Crystal; Space group; Theory; Mean distance from Zn to its 13 nearest neighbours [Å]; Mean distance from Cd to its 13 nearest neighbours [Å]
intermetallic Sc₂Mn₃ZnCd₃; No. 8; r²SCAN; 2.951; 2.977